Simulation summary

rhombohedral ZrBaP₂(112̄0) surface in R3̄m, rhombohedral, 7.8 Å film by vdW-DF-cx -> electron affinity 2.78 eV